an isolated pair of neutral In and Ir atoms, lowest electronic state found, positive if the Ir end is positive by scalar-relativistic r2SCAN => dipole moment (0.9 Å apart) 0.96 D, dipole moment (1 Å apart) 1.92 D, dipole moment (1.1 Å apart) 1.82 D, dipole moment (1.2 Å apart) 1.37 D, dipole moment (1.3 Å apart) 0.96 D, dipole moment (1.4 Å apart) 0.47 D
gaseous TaCl4(NC4H8), name: tetrachloro(pyrrolidino)tantalum by ωB97M-V without VV10//ωB97X-D3(BJ) => dipole moment 5.06 D
gaseous SiH3(nPr) by PBE0-D3(BJ) => dipole moment 0.91 D, HOMO energy -8.49 eV, theoretical HOMO-LUMO gap 8.31 eV, zero-point energy 310.6 kJ/mol, standard entropy at 298 K 328 J/(mol K), harmonic wavenumber of the strongest infrared band 2208 cm-1
gaseous Rh(HCOO)Cl2 by ωB97X-D3(BJ) => dipole moment 3.16 D
isolated neutral Zn–Hf atom pair, lowest electronic state found, positive if the Hf end is positive by scalar-relativistic r2SCAN => dipole moment (0.8 Å apart) 4.15 D, dipole moment (0.9 Å apart) 4.27 D, dipole moment (1 Å apart) 4.47 D, dipole moment (1.1 Å apart) 4.56 D, dipole moment (1.2 Å apart) 2.56 D, dipole moment (1.3 Å apart) 2.60 D
gaseous LuH3 by PBE0-D3(BJ) => dipole moment 2.46 D, HOMO energy -7.17 eV, theoretical HOMO-LUMO gap 5.11 eV, zero-point energy 35.1 kJ/mol, standard entropy at 298 K 252 J/(mol K), harmonic wavenumber of the strongest infrared band 1494 cm-1
gaseous GeMeF2, name: difluoro(methyl)germanium by ωB97M-V without VV10//ωB97X-D3(BJ) => dipole moment 3.37 D
gaseous NbHCl4 by PBE0-D3(BJ) => dipole moment 0.32 D, HOMO energy -8.58 eV, theoretical HOMO-LUMO gap 4.79 eV, zero-point energy 34.2 kJ/mol, standard entropy at 298 K 376 J/(mol K), harmonic wavenumber of the strongest infrared band 420 cm-1
gaseous BCl3(NMe3), name: trichloro(trimethylamine)boron by ωB97M-V without VV10//ωB97X-D3(BJ) => dipole moment 6.58 D
gaseous HfI(OMe)3 by PBE0-D3(BJ) => dipole moment 3.97 D, HOMO energy -7.16 eV, theoretical HOMO-LUMO gap 6.69 eV, zero-point energy 328.2 kJ/mol, standard entropy at 298 K 513 J/(mol K), harmonic wavenumber of the strongest infrared band 1223 cm-1
isolated neutral Os–Pb atom pair, lowest electronic state found, positive if the Pb end is positive by scalar-relativistic r2SCAN => dipole moment (1.6 Å apart) 0.78 D, dipole moment (1.8 Å apart) 1.06 D, dipole moment (2 Å apart) -0.24 D, dipole moment (2.2 Å apart) 0.00 D, dipole moment (2.4 Å apart) 0.29 D
gaseous Ti(NMe2)(OiPr)3 by PBE0-D3(BJ) => dipole moment 0.85 D, HOMO energy -6.13 eV, theoretical HOMO-LUMO gap 5.65 eV, zero-point energy 988.2 kJ/mol, standard entropy at 298 K 678 J/(mol K), harmonic wavenumber of the strongest infrared band 1177 cm-1
gaseous MoPhF5, name: pentafluoro(phenyl)molybdenum by ωB97M-V without VV10//ωB97X-D3(BJ) => dipole moment 3.98 D
gaseous IrO(acac)(CO), acac: acetylacetonate by ωB97X-D3(BJ) => dipole moment 5.20 D
gaseous Al(EtCp)3 by PBE0-D3(BJ) => dipole moment 0.49 D, HOMO energy -5.96 eV, theoretical HOMO-LUMO gap 5.44 eV, zero-point energy 1102.1 kJ/mol, standard entropy at 298 K 663 J/(mol K), harmonic wavenumber of the strongest infrared band 824 cm-1
an isolated pair of neutral Cu and Pd atoms, lowest electronic state found, positive if the Pd end is positive by scalar-relativistic r2SCAN => dipole moment (0.7 Å apart) 1.81 D, dipole moment (0.8 Å apart) 1.98 D, dipole moment (0.9 Å apart) 1.90 D, dipole moment (1 Å apart) 1.61 D, dipole moment (1.1 Å apart) 1.24 D, dipole moment (1.2 Å apart) 0.95 D